Computed values

We ran transition-state theory on r2SCAN+rVV10 on dicobalt hexacarbonyl tert-butylacetylene adsorbed on a full inhibitor layer of (dimethylamino)trimethylsilane (bound by SiMe3(NMe2) → SiC5H14N* + ½ H2; 1.9 per nm²) on clean ruthenium (0001) surface (1.57 nm² supercell, gas pressure 10 Pa) (remark: not checked against measurements; it binds more strongly between the inhibitors; with estimated vibrations) and found that its log10(equilibrium coverage) of the molecularly adsorbed species at 250 °C, as a fraction of sites and with reactions neglected is -9.5.
When N2H4 adsorbed on a full inhibitor layer of acetic acid (bound by AcOH + OH* → C2H3O2* + H2O; 0.7 per nm²) on methylated amorphous SiO2 (a model of SiOCH), with 2.8 Si-CH3 and 1.4 OH per nm² (1.45 nm² cell, gas at 10 Pa) is calculated with transition-state theory on r2SCAN+rVV10 (remark: this method missed its lab check on layers' densities and losses; one patch of a glass that a learned potential made; the slab may have a lower form), the log10(equilibrium coverage) of the molecularly adsorbed species at 250 °C, as a fraction of sites and with reactions neglected is -8.4.
When H2O adsorbed on a full inhibitor layer of 2,2,6,6-tetramethyl-3,5-heptanedione (enol) (bound by Hthd + OH* → C11H19O2* + H2O; 1.7 per nm²) on non-crystalline HfO2 with 6.7 surface OH groups per square nanometer (1.19 nm² supercell, gas pressure 10 Pa) is calculated with transition-state theory on r2SCAN+rVV10 (remark: this method missed its lab check on layers' densities and losses; one patch of a glass that a learned potential made), the log10(equilibrium coverage) of the molecularly adsorbed species at 250 °C, as a fraction of sites and with reactions neglected is -2.0.
When RuO4 adsorbed on bare CoSi2(111), ending in a Si-Co-Si trilayer (1.10 nm² cell, gas at 10 Pa) is calculated with transition-state theory on rev-vdW-DF2//r2SCAN+rVV10 (remark: not checked against measurements), the log10(equilibrium coverage) of the molecularly adsorbed species at 250 °C, as a fraction of sites and with reactions neglected is 0.0.
We ran transition-state theory on rev-vdW-DF2//r2SCAN+rVV10 on MoCl5 adsorbed on a full inhibitor layer of trimethoxy(propyl)silane (bound by Si(nPr)(OMe)3 + H* → SiC5H13O2* + CH4O; 1.6 per nm²) on non-crystalline Ta2O5 with 4.7 surface OH groups per square nanometer (1.27 nm² supercell, gas pressure 10 Pa) (remark: not checked against measurements; one patch of a glass that a learned potential made; the slab has a lower form; with estimated vibrations) and found that its log10(equilibrium coverage) of the molecularly adsorbed species at 400 °C, as a fraction of sites and with reactions neglected is -6.2.
When tricarbonyl(trimethylenemethane)ruthenium adsorbed on a full inhibitor layer of imidazole (bound by imidazole → C3H3N2* + ½ H2; 6.1 per nm²), less one molecule per cell, on bare Cu(111) (1.48 nm² cell, gas at 10 Pa) is calculated with transition-state theory on r2SCAN+rVV10 (remark: not checked against measurements; with estimated vibrations), the log10(equilibrium coverage) of the molecularly adsorbed species at 250 °C, as a fraction of sites and with reactions neglected is -8.8.
When tricarbonyl(trimethylenemethane)ruthenium adsorbed on a full inhibitor layer of aniline (bound by aniline + OH* → C6H6N* + H2O; 3.3 per nm²) on hydroxylated hexagonal La2O3(0001) slab with a surface OH concentration of 10.0 nm⁻² (1.20 nm² supercell, gas pressure 10 Pa) is calculated with transition-state theory on HSE06-D3(BJ)//r2SCAN+rVV10 (remark: not checked against measurements; the slab has a lower form; the surface has many forms, and lower ones may exist; with estimated vibrations), the log10(equilibrium coverage) of the molecularly adsorbed species at 250 °C, as a fraction of sites and with reactions neglected is -7.4.
We ran transition-state theory on rev-vdW-DF2//r2SCAN+rVV10 on H2 adsorbed on AlN(0001), with NH2 on three in four of the top Al atoms and NH3 on the rest, carrying the product of N-H* + Ru(acac)2(CO)2 → N-Ru(acac)(CO)2* + Hacac (1.00 nm² supercell, gas pressure 10 Pa) (remark: not checked against measurements; the polar slab has an unscreened field; the precursor's own reaction is doubtful) and found that its log10(equilibrium coverage) of the molecularly adsorbed species at 250 °C, as a fraction of sites and with reactions neglected is -8.0.
We ran transition-state theory on rev-vdW-DF2//r2SCAN+rVV10 on tricarbonyl(trimethylenemethane)ruthenium adsorbed on a full inhibitor layer of butanethiol (bound by BuSH + OH* → C4H9S* + H2O; 5.7 per nm²) on model of the native oxide film on cobalt, wurtzite CoO(0001) with bridging OH at a surface density of 5.7 nm⁻² (1.40 nm² supercell, gas pressure 10 Pa) (remark: not checked against measurements; this method nearly closes the oxide's gap; with estimated vibrations) and found that its log10(equilibrium coverage) of the molecularly adsorbed species at 250 °C, as a fraction of sites and with reactions neglected is -11.4.
We ran transition-state theory on optB88-vdW//r2SCAN+rVV10 on bis(ethylcyclopentadienyl)ruthenium adsorbed on a full inhibitor layer of pyridine (bound by pyridine → C5H4N* + H*; 2.0 per nm²), less one molecule per cell, on amorphous MoO3 with 4.1 OH per nm² (a model of molybdenum's native oxide) (1.46 nm² cell, gas at 10 Pa) (remark: not checked against measurements; one patch of a glass that a learned potential made; with estimated vibrations) and found that its log10(equilibrium coverage) of the molecularly adsorbed species at 250 °C, as a fraction of sites and with reactions neglected is -3.8.
When HfCl4 adsorbed on a full inhibitor layer of phenol (bound by phenol → C6H5O* + H*; 1.7 per nm²) on a-Si3N4 surface bearing 4.3 NH2 groups and 4.3 NH groups per nm² (1.16 nm² supercell, gas pressure 10 Pa) is calculated with transition-state theory on r2SCAN+rVV10 (remark: not checked against measurements; one patch of a glass that a learned potential made; the slab has a lower form; with estimated vibrations), the log10(equilibrium coverage) of the molecularly adsorbed species at 250 °C, as a fraction of sites and with reactions neglected is 0.0.
When bis(ethylcyclopentadienyl)ruthenium adsorbed on a full inhibitor layer of ethanethiol (bound by EtSH → C2H5S* + ½ H2; 5.0 per nm²), less one molecule per cell, on TiN (100), bare (1.78 nm² supercell, gas pressure 10 Pa) is calculated with transition-state theory on rev-vdW-DF2//r2SCAN+rVV10 (remark: not checked against measurements; with estimated vibrations), the log10(equilibrium coverage) of the molecularly adsorbed species at 250 °C, as a fraction of sites and with reactions neglected is -7.0.